DFT results

With HSE06 hybrid DFT, we obtain for a lithium-on-tungsten substitution (Li(W)) in 2H-tungsten disulfide (remark: this charge state isn't settled) a Li–S nearest-neighbour bond length for charge 0 of 2.45 angstrom, an off-center displacement of Li (charge state 0) of 0.01 angstrom, a Li–S nearest-neighbour bond length for charge -1 of 2.44 angstrom, an off-center displacement of Li (charge state -1) of 0.02 angstrom, a Li–S nearest-neighbour bond length for charge -2 of 2.44 angstrom and an off-center displacement of Li (charge state -2) of 0.05 angstrom. With HSE06 hybrid DFT, we obtain for a lithium-on-molybdenum substitution (Li(Mo)) in 2H-molybdenum disulphide a Li–S nearest-neighbour bond length for charge 0 of 2.46 angstrom, an off-center displacement of Li (charge state 0) of 0.02 angstrom, a Li–S nearest-neighbour bond length for charge -1 of 2.45 angstrom, an off-center displacement of Li (charge state -1) of 0.02 angstrom, a Li–S nearest-neighbour bond length for charge -2 of 2.44 angstrom and an off-center displacement of Li (charge state -2) of 0.03 angstrom.